ωB97X-D3(BJ) run on gas-phase ligand-exchange TS for Mo(CH3)3Cl2 + Al(CH3)3 → Mo(CH3)4Cl + Al(CH3)2Cl, doublet path finished: d(Al–Cl) of the forming bond = 2.42 Å, Mayer bond order (MBO) of the Al–Cl bond being formed = 0.39
ωB97X-D3(BJ) run on post-reaction complex of the ligand exchange RuHCl3 + AlH3 → RuH2Cl2 + AlH2Cl in the gas phase, singlet finished: Al–Cl distance (bond formed in the reaction) = 2.10 Å, Mayer bond order (MBO) of the Al–Cl bond created during the reaction = 1.17